First-principles data

Within r²SCAN+rVV10, KRh2Sb2 (I4/mmm) is found to have a ρ_calc of 6.60 g cm⁻³, a decomposition energy ΔEd (compound minus competing phases) of -19 meV atom⁻¹, an E_coh of 4.16 eV atom⁻¹ and a DOS at EF of 0.34 per eV per atom.

Within r²SCAN, LaAcAl4 (P6/mmm) is found to have a ρ_calc of 4.87 g cm⁻³, a decomposition energy ΔEd (compound minus competing phases) of 14 meV atom⁻¹, an E_coh of 4.13 eV atom⁻¹ and a DOS at EF of 0.54 per eV per atom.

CuCdI3 (R-3m) was studied in optB86b-vdW, where its ρ_calc equals 5.78 g cm⁻³.

Within r²SCAN+U, Hg2CrO5 (P2_1/m) is found to have a ρ_calc of 7.00 g cm⁻³ and a decomposition energy ΔEd (compound minus competing phases) of 104 meV atom⁻¹.

covellite CuS (P6_3/mmc) was studied in r²SCAN, where its ρ_calc equals 4.73 g cm⁻³, its decomposition energy ΔEd (compound minus competing phases) equals 8 meV atom⁻¹, its E_coh equals 3.71 eV atom⁻¹ and its DOS at EF equals 0.28 per eV per atom. When it is measured, the density is 4.6 g/cm³ (288 to 298 K) and the cohesive energy is 670.2 kJ/mol (298 K).

K3Bi7Se12 (P-3) was studied in r²SCAN+rVV10, where its ρ_calc equals 5.74 g cm⁻³, its decomposition energy ΔEd (compound minus competing phases) equals 109 meV atom⁻¹ and its E_coh equals 3.01 eV atom⁻¹.

LiIn2S3I (Cm) was studied in r²SCAN+rVV10, where its ρ_calc equals 4.07 g cm⁻³, its decomposition energy ΔEd (compound minus competing phases) equals 47 meV atom⁻¹ and its E_coh equals 3.42 eV atom⁻¹.

CeNiC2 (Amm2) was studied in r²SCAN, where its ρ_calc equals 7.02 g cm⁻³, its decomposition energy ΔEd (compound minus competing phases) equals -46 meV atom⁻¹ and its E_coh equals 6.30 eV atom⁻¹.

AgCuI2 (P3m1) was studied in r²SCAN+D4, where its ρ_calc equals 6.23 g cm⁻³ and its decomposition energy ΔEd (compound minus competing phases) equals 67 meV atom⁻¹.

BaLa3Ru2 (P6/mmm) was studied in r²SCAN, where its ρ_calc equals 6.89 g cm⁻³, its E_coh equals 4.53 eV atom⁻¹ and its DOS at EF equals 0.743 per eV per atom.

Within r²SCAN, TmPaO4 (P4/mmm) is found to have a ρ_calc of 10.24 g cm⁻³.

Within r²SCAN+rVV10, Na3InCl6 (P21/c) is found to have a ρ_calc of 2.83 g cm⁻³, a decomposition energy ΔEd (compound minus competing phases) of -3 meV atom⁻¹ and an E_coh of 3.27 eV atom⁻¹.

Hg4OF6 (P-43m) was studied in r²SCAN, where its ρ_calc equals 8.80 g cm⁻³, its E_coh equals 2.16 eV atom⁻¹ and its DOS at EF equals 0.013 per eV per atom.

Within r²SCAN, ZnSc2Al2O7 (Pm) is found to have a ρ_calc of 4.19 g cm⁻³ and an E_coh of 6.28 eV atom⁻¹.

CdBeTe2 (I-42d) was studied in r²SCAN, where its ρ_calc equals 5.55 g cm⁻³, its decomposition energy ΔEd (compound minus competing phases) equals 23 meV atom⁻¹ and its E_coh equals 2.85 eV atom⁻¹.

Ba2Pt2H (Pmmn) was studied in r²SCAN, where its ρ_calc equals 8.24 g cm⁻³, its decomposition energy ΔEd (compound minus competing phases) equals 155 meV atom⁻¹, its E_coh equals 4.22 eV atom⁻¹ and its DOS at EF equals 0.30 per eV per atom.